Computed values

Within HSE06+D3, a free-standing 2D crystal of Zr$_{2}$TiS$_{6}$ (C2/m) (2 ML) is found to have an ionization energy of 6.81 eV.
Within DFT-r2SCAN, the (100) surface of CaFeO3 (Pnma) (5.3 Å film) is found to have an ionization energy of 6.08 eV.
Within DFT-r2SCAN, the (11-20) surface of Hf2CSe (R3m) (5.1 Å film) is found to have an ionization energy of 3.72 eV.
Within DFT-PBEsol, the (110) face of InAlAsSb (Pmn2$_{1}$) (7.5-Å-thick slab) is found to have an ionization energy of 4.98 eV.
Within DFT-HSE06, the (001) face of FeF$_{2}$ (Pbcn) (9.8-Å-thick slab) (remark: not the ground state) is found to have an ionization energy of 6.06 eV.
Within HISS, the (100) surface of Ca2HfO4 (Pbam) (11.4 Å film) is found to have an ionization energy of 7.17 eV.
The (010) surface of FeTa2O6 (C2/m) (7.5 Å film) was studied in DFT-PBEsol, where its ionization energy equals 3.63 eV.
The (010) face of BaLaCuS$_{3}$ (P2$_{1}$/m) (4.1-Å-thick slab) was studied in BEEF-vdW, where its ionization energy equals 4.44 eV.